DFT results

ZnAlCr4S8 (space group F-43m) by r²SCAN → vibrational Helmholtz energy A_vib at 50 K 46 meV/atom, vibrational Helmholtz energy A_vib at 100 K 45 meV/atom, vibrational Helmholtz energy A_vib at 200 K 33 meV/atom, vibrational Helmholtz energy A_vib at 298 K 13 meV/atom, vibrational Helmholtz energy A_vib at 600 K -90 meV/atom, vibrational Helmholtz energy A_vib at 1000 K -286 meV/atom
Al5P3S3 (space group Pmm2) by r²SCAN → vibrational Helmholtz energy A_vib at 50 K 55 meV/atom, vibrational Helmholtz energy A_vib at 100 K 54 meV/atom, vibrational Helmholtz energy A_vib at 200 K 43 meV/atom, vibrational Helmholtz energy A_vib at 298 K 25 meV/atom, vibrational Helmholtz energy A_vib at 600 K -70 meV/atom, vibrational Helmholtz energy A_vib at 1000 K -253 meV/atom
BaCuInF7 (space group C2/c) by r²SCAN → vibrational Helmholtz energy A_vib at 50 K 45 meV/atom, vibrational Helmholtz energy A_vib at 100 K 41 meV/atom, vibrational Helmholtz energy A_vib at 200 K 26 meV/atom, vibrational Helmholtz energy A_vib at 298 K 1 meV/atom, vibrational Helmholtz energy A_vib at 600 K -115 meV/atom, vibrational Helmholtz energy A_vib at 1000 K -327 meV/atom
SrCa2WO6 (space group R3) by r²SCAN → vibrational Helmholtz energy A_vib at 50 K 61 meV/atom, vibrational Helmholtz energy A_vib at 100 K 59 meV/atom, vibrational Helmholtz energy A_vib at 200 K 49 meV/atom, vibrational Helmholtz energy A_vib at 298 K 31 meV/atom, vibrational Helmholtz energy A_vib at 600 K -62 meV/atom, vibrational Helmholtz energy A_vib at 1000 K -241 meV/atom